Calculated properties

interstitial O near the interface of SiO2 on 4H-SiC(11-20), 0.0 Å into the amorphous SiO2 from interface 1, bonded to 3 Si at charge +2, bonded to 2 Si at charge -2
functional: HISS
remark: one site in one model; one charge is only metastable; the defect moves or rebonds away from this site; the same calculation in HSE06 missed its lab check
transition level above valence band of 4H-SiC (0/-1): 3.96 eV

near-interface carbon interstitial in Al2O3/4H-SiC(0001), depth 3.1 Å in the amorphous Al2O3 from interface 1 with the Si-face (0001) 4H-SiC, bonds to 1 Al and 2 O when charged +2, to 4 Al when charged -4
functional: TASK
remark: one site in one model; includes a wider rearrangement of the stack; the defect moves or rebonds away from this site; its depth differs with its charge; the same calculation in HSE06 missed its lab check
transition level above valence band of 4H-SiC (0/-3): 1.31 eV